ZrAu (P4/mmm), platinum substituting for gold (PtAu), 1 in 16
functional: HSE06
substitutional energy: -1.1 eV

FeIr2Pt (I-4m2)
functional: PBEsol
D(E) averaged from about 0.4 eV below to about 0.4 eV above E$_F$: 1.066 states/eV per atom
electron spin polarization in an energy window around E$_F$: -9.28 %
largest local spin magnetic moment μ$_{spin}$: 2.789 Bohr magnetons

CsMgTlCl$_6$ (P312)
functional: PET-MAD-S 1.6+D3(BJ) (machine-learned potential)
Hill shear modulus: 8.31 GPa
E$_{Hill}$: 21.79 GPa
stiffness matrix element C11: 35.30 GPa
stiffness matrix element C12: 15.68 GPa
stiffness matrix element C13: 12.86 GPa
stiffness matrix element C33: 23.66 GPa

CdSnZn2Te4 (C2/m)
functional: PBEsol
D(E) averaged from about 0.2 eV below to about 0.2 eV above E$_F$: 0.171 states/eV per atom